First-principles data

compound & case & method & remark & change in average atomic-site electrostatic potential from layer 1 to layer 2 (numbered from the bottom up) [mV] & change in average atomic-site electrostatic potential from layer 2 to layer 3 (numbered from the bottom up) [mV] & change in average atomic-site electrostatic potential from layer 3 to layer 4 (numbered from the bottom up) [mV] \\
\hline
4-layer GaSe stack in AbbA BccB CaaC AccA stacking order & stacking listed bottom to top, anions in uppercase & optB86b-vdW & not checked against measurements & -12.4 & -23.6 & -10.9 \\